Simulation summary

[r2SCAN+rVV10] shorted FeCAP made of (001)-oriented Pca21 Hf₀.₅Zr₀.₅O₂ and W(110) electrodes, 8 cation planes thick, ordered alloy, bcc W strained to fit the film, abrupt single-domain model, polarization counted from cubic fluorite, with Mo in place of all the outermost cations and 1 O added for each outermost cation at its top interface, polarized away from the top interface (remark: not checked against measurements): normal component of the zero-field polarization for the geometry of the film's central layers, measured from centrosymmetric cubic fluorite = 53.1 μC/cm², εzz at the film center (relative to bulk at the same in-plane lattice) = -0.1 %, bulk ⟨Δz⟩ (mean out-of-plane polar cation–anion offset) = 0.29 Å